transition-state theory on optB88-vdW//r2SCAN+rVV10 (no better than guessing on published processes) gives the initial uptake of tricarbonyl(2,3-dimethylbutadiene)ruthenium after the inhibitor (dimethylamino)trimethylsilane (100 Pa; a layer with a one-molecule gap in each cell wherever it stays, which leaves SiOCH with none) on clean Ru(0001) vs. methylated amorphous SiO2 as a proxy for SiOCH, with Si-CH3 and OH densities of 2.8 and 1.4 nm⁻² (precursor at 10 Pa) (remark: r2SCAN+rVV10 missed its lab check on sticking probabilities; first steps on ideal surfaces, not a film's selectivity; one patch of a glass that a learned potential made; the limits are for a further step that takes 1 s or no time; the slab may have a lower form; this approach missed its lab check on selectivity; uptake on Ru(0001) may be too high; uptake on SiOCH may be too low) a lower limit of log10 of the uptake rate on Ru(0001) over that on SiOCH (250 °C) of 9.7, a lower limit of log10 of the uptake rate on Ru(0001) over that on SiOCH (350 °C) of 9.2, a upper limit of log10 of the uptake rate on Ru(0001) over that on SiOCH (250 °C) of 11.5 and a upper limit of log10 of the uptake rate on Ru(0001) over that on SiOCH (350 °C) of 11.7.